Computed values

Task: estimate the HSE06 result for threefold F in HfO2, 2.1 nm on 1.6 nm of SiO2 with a dipole of +0.25 V.
Answer: binding energy 0.000 eV